| Crystal | Symmetry | Theory | Result | experimental value |
|---|---|---|---|---|
| K$_2$Zr$_2$O$_5$ | Pnna | r²SCAN shifted to the HSE06 gap | n(0) 1.86; ion-clamped dielectric constant 3.47; index of refraction n for 589 nm light 1.89; birefringence in the long-wavelength limit 0.034; 589 nm birefringence 0.037; V-number 39 | - |
| RbTlMo2O8 | P-3m1 | r²SCAN shifted to the HSE06 gap | n(0) 1.84; ion-clamped dielectric constant 3.37; index of refraction n for 589 nm light 1.88; birefringence in the long-wavelength limit 0.030; 589 nm birefringence 0.030; V-number 28 | - |
| hydroboracite (CaMgB$_6$O$_8$(OH)$_6$·3H$_2$O) | - | r²SCAN shifted to the HSE06 gap | n(0) 1.53; ion-clamped dielectric constant 2.35; index of refraction n for 589 nm light 1.54; birefringence in the long-wavelength limit 0.046; 589 nm birefringence 0.046; V-number 90 | refractive index = 1.53 (hydroboracite, at 589 nm, anisotropic crystal) |
| Na$_4$Mg$_3$H$_{10}$ | I4/mmm | r²SCAN shifted to the HSE06 gap | n(0) 1.75; ion-clamped dielectric constant 3.06; index of refraction n for 589 nm light 1.80; birefringence in the long-wavelength limit 0.007; 589 nm birefringence 0.007; V-number 23 | - |
| CsRu(NH$_3$)$_6$(ClO$_4$)$_2$Cl$_2$ | R$\bar{3}$ | r²SCAN+rVV10 shifted to the HSE06 gap | n(0) 1.60; ion-clamped dielectric constant 2.56; index of refraction n for 589 nm light 1.61; birefringence in the long-wavelength limit 0.006; 589 nm birefringence 0.007; V-number 61 | - |
| C20H16Cl2O4S2 | P-1 | r²SCAN+rVV10 shifted to the HSE06 gap | n(0) 1.83; ion-clamped dielectric constant 3.37; index of refraction n for 589 nm light 1.89; birefringence in the long-wavelength limit 0.235; 589 nm birefringence 0.270; V-number 20 | - |
| Na$_4$Ni$_3$MnO$_8$ | C2/m | r²SCAN+U shifted to the HSE06 gap | n(0) 2.25; ion-clamped dielectric constant 5.06; index of refraction n for 589 nm light 2.65; birefringence in the long-wavelength limit 0.316; 589 nm birefringence 0.668; optical absorption edge at 1 μm⁻¹ (direct transitions only) 2.17 eV | - |
| Cu$_5$O$_4$(PO$_4$)$_2$ | P$\bar{1}$ | r²SCAN shifted to the HSE06 gap | n(0) 2.69; ion-clamped dielectric constant 7.23; index of refraction n for 589 nm light 3.80; birefringence in the long-wavelength limit 0.648; 589 nm birefringence 1.501; optical absorption edge at 1 μm⁻¹ (direct transitions only) 1.74 eV | - |
| K$_3$ZnFe$_2$F$_9$ | C2 | r²SCAN+U shifted to the HSE06 gap | n(0) 1.50; ion-clamped dielectric constant 2.25; index of refraction n for 589 nm light 1.51; birefringence in the long-wavelength limit 0.001; 589 nm birefringence 0.001; V-number 71 | - |
| Sr$_2$SnS$_4$ | Pnma | r²SCAN+rVV10 shifted to the HSE06 gap | n(0) 2.06; ion-clamped dielectric constant 4.24; index of refraction n for 589 nm light 2.14; birefringence in the long-wavelength limit 0.063; 589 nm birefringence 0.075; V-number 17 | - |
| Sr$_4$TeSe$_3$ | P2/c | r²SCAN+rVV10 shifted to the HSE06 gap | n(0) 2.22; ion-clamped dielectric constant 4.94; index of refraction n for 589 nm light 2.35; birefringence in the long-wavelength limit 0.001; 589 nm birefringence 0.001; V-number 13 | - |
| Li3SrVN3 | R-3 | r²SCAN shifted to the HSE06 gap | n(0) 2.31; ion-clamped dielectric constant 5.34; index of refraction n for 589 nm light 2.44; birefringence in the long-wavelength limit 0.096; 589 nm birefringence 0.070; V-number 14 | - |